Simulation summary

Crystal & Space group & Case & Method & Remark & Result \\
\hline
ordered Hf$_{0.5}$Zr$_{0.5}$O$_{2}$ & Cmmm, no. 65 & Si$_\text{Hf}$ defect & DD-RSH-CAM & this charge state isn't settled & r$_{min}$(Si–O), charge state q = -2 1.82 angstrom; Δr(Si) from the lattice site, q = -2 0.47 angstrom \\
ferroelectric orthorhombic HfO$_{2}$ & - & Si$_\text{O}$ defect, site 4a, local environment Hf: 3, O: 1, mean bond length at the site 2.21 Å & hybrid DFT (HSE06) & - & r$_{min}$(Si–O), charge state q = +6 1.76 angstrom; Δr(Si) from the lattice site, q = +6 1.74 angstrom; r$_{min}$(Si–O), charge state q = +2 1.72 angstrom; Δr(Si) from the lattice site, q = +2 1.10 angstrom; r$_{min}$(Si–O), charge state q = 0 1.81 angstrom; Δr(Si) from the lattice site, q = 0 0.86 angstrom \\
cubic Y2O3 & Ia-3 & interstitial Si & DFT (r2SCAN) & - & r$_{min}$(Si–O), charge state q = +4 1.64 angstrom; r$_{min}$(Si–O), charge state q = +2 1.72 angstrom; r$_{min}$(Si–O), charge state q = 0 1.74 angstrom; r$_{min}$(Si–O), charge state q = -1 1.75 angstrom; r$_{min}$(Si–O), charge state q = -2 1.75 angstrom \\